Simulation summary

Formula & Case & Functional & Remark & Result \\
\hline
the reaction hfac* + NH3* → Hhfac* + NH2* on Ru(0001) & Hhfac: hexafluoroacetylacetone (enol), hfac: hexafluoroacetylacetonate & rev-vdW-DF2 & not checked against measurements & reaction energy for separately adsorbed reactants and products 0.29 eV \\
surface reaction CH$_{3}$C(CH$_{3}$)N(ads) + O(ads) → CH$_{3}$C(CH$_{2}$)N(ads) + OH(ads) on Mo(110) & - & RPBE//rev-vdW-DF2 & not checked against measurements & reaction energy for separately adsorbed reactants and products 0.62 eV \\
dissociation of adsorbed SiH$_{2}$Cl$_{2}$ into adsorbed SiH$_{2}$Cl and Cl on W(110) & - & optB88-vdW//rev-vdW-DF2 & not checked against measurements & reaction energy for separately adsorbed reactants and products -0.77 eV \\
Ti(NH$_{3}$)Br$_{2}$* → Ti(HBr)(NH$_{2}$)Br* on N/Ti-terminated TiN(100) & - & optB88-vdW//rev-vdW-DF2 & this method puts whole depositions too far uphill & reaction energy for separately adsorbed reactants and products 1.38 eV \\
OH-terminated amorphous SiO$_{2}$ (4.1 OH nm⁻²) & reaction O-H* + AlMe3 → O-AlMe2* + CH4 (AlMe3 = trimethylaluminium), 1.45 nm² cell & optB88-vdW//r2SCAN+rVV10 & not checked against measurements; one patch of a glass that a learned potential made; the slab has a lower form & reaction energy with the products still adsorbed, referenced to the separated reactants -2.78 eV; ΔE, separated reactants → separated products -2.48 eV; reaction energy for desorption of the gaseous product 0.30 eV \\
N$_{2}$H$_{4}$* + Cl* → NH$_{2}$NH* + HCl* on Rh(111) predosed to 4.0 Cl per nm² & 1.01 nm² cell & optB88-vdW//rev-vdW-DF2 & not checked against measurements; an adsorbed state may be short-lived & reaction energy for separately adsorbed reactants and products 1.02 eV \\